## LiCNS (Pnma), (010) surface, 3.6 Å film
HSE results
⟨dNN⟩: 1.497 Å
slab thickness between the outermost nuclei: 2.524 Å
smallest interatomic separation: 1.171 Å

## cubic AgPt4La (F-43m, No. 216), Au_Ag, on 1 of 4 sublattice sites
GGA-PBEsol results
electronic DOS in a window of about ±0.4 eV centered on the Fermi energy: 0.562 states/eV per atom

## tetragonal Al2AgNi3 (P4/mmm, No. 123)
PET-OMat-S (machine-learned potential) results
arithmetic mean of the Voigt and Reuss shear moduli: 50.95 GPa
VRH Young's modulus: 136.6 GPa
elastic stiffness c11: 177.8 GPa
elastic stiffness c12: 122.9 GPa
elastic stiffness c13: 131.6 GPa
elastic stiffness c33: 161.8 GPa

## tetragonal Pt2ScSi2 (P4/nmm, No. 129), Zr_Sc, on 1 of 8 sublattice sites
r2SCAN+SOC results
remark: doubtful: it includes the strain energy of another functional's geometry
substitution energy E_sub: 0.3 eV